First-principles data

r²SCAN gives a copper interstitial defect (Cu_i) in ordered inverse spinel Zn2SnO4 [#91] (remark: the spin is unsure; a lower state may be missing) a number of unpaired electrons in the +3 charge state of 0.0, a number of unpaired electrons in the +2 charge state of 1, a number of unpaired electrons in the +1 charge state of 0.0 and a m_loc(Cu), q = +2, PAW-sphere projection of 0.63 μB.